Calculated properties

r2SCAN+rVV10//rev-vdW-DF2 gives BCl2 on B/Mo(110) at an B precoverage of 23.2 atoms/nm² (supercell area of 1.12 nm²) (remark: the same calculation in rev-vdW-DF2 missed its lab check on clean surfaces) a ΔEf (vs. HCl(g), BH3(g), H2(g)) of -2.86 eV.
DD-PBE0 gives the O-site Cl dopant in low-density a-InGaZnO4 (5.24 g/cc) (O site, d(O–Ga) = 1.86, 1.90 Å and d(O–Zn) = 2.03, 2.27 Å in the defect-free cell, EF = E_CBM, chemical potentials from ½Cl2 and ½O2) (remark: a learned potential made the glass; not checked against measurements; one site in one model; the ion has left its site, so it's more like an interstitial near a neutral vacancy; a lower form of another sort isn't counted) an E_f (q = -1) of 2.07 eV.
RPBE//rev-vdW-DF2 gives cyclic C(CHCH)CHCHCHCHCH adsorbed on the Ru(0001) surface (remark: the same calculation in rev-vdW-DF2 missed its lab check) an energy of formation from CH4(g) and H2(g) of 8.80 eV.
optB88-vdW//rev-vdW-DF2 predicts that CH2CCHC adsorbed on Rh(111) (remark: the same calculation in rev-vdW-DF2 missed its lab check) has an energy of formation from CH4(g) and H2(g) of 3.97 eV.
optB88-vdW//rev-vdW-DF2 predicts that CF2 adsorbed on the Ir (211) facet (remark: the same calculation in rev-vdW-DF2 missed its lab check) has a ΔEf (vs. HF(g), CH4(g), H2(g)) of 1.28 eV.